gas-phase dissociation SiH3(dmae) → SiH3 + dmae, dmae: 2-dimethylaminoethoxo by CCSD(T)//ωB97X-D3(BJ) (remark: not checked against measurements) → bond dissociation energy at 0 K 4.79 eV
amorphous In-Ga-Zn oxide (In:Ga:Zn = 5:1:6), O atom (bonded to 4 Zn; 3.29 Å from the defect) at an O vacancy (charge 0; the missing O was bonded to 2 In and 2 Zn; nearest metals In at 1.4 Å, Zn at 2.2 Å, Zn at 2.6 Å, Zn at 2.6 Å and In at 2.7 Å) by HSE06 on r2SCAN geometries (remark: such values missed their lab check; a learned potential made the glass; the sign means little, as η is near 1) → quadrupole coupling C_Q of ¹⁷O -2.91 MHz